Calculated properties

At the r²SCAN+U level, vanadium sesquioxide (#33) shows an energy of the lowest non-altermagnetic order relative to the lowest altermagnetic order of -7.5 meV per magnetic atom. At the a learned potential, on a structure that it relaxed and DFT didn't level, Rh₂FeAl (#139) (partner: MgO(001), face: (0 0 1)) shows an adhesion energy per unit area on MgO(001) from a machine-learned interatomic potential (geometry optimized with the same potential, not DFT) of 2.06 J m⁻² and a wetting ratio with the (001) surface of MgO predicted by a machine-learning force field on a geometry optimised by that force field and not by DFT of 0.35. At the diffusion Monte Carlo on cohesion (with LDA's fixed nodes, against r²SCAN) level, SiPN₃ (#9) shows a diffusion Monte Carlo correction to the cohesive energy of 0.02 eV atom⁻¹. According to r²SCAN+rVV10, CuP (#2) (spin-restricted) has a calculated density of 5.10 g/cc, an atomisation energy per atom of 3.87 eV atom⁻¹ and a D(EF) of 0.237 per eV per atom.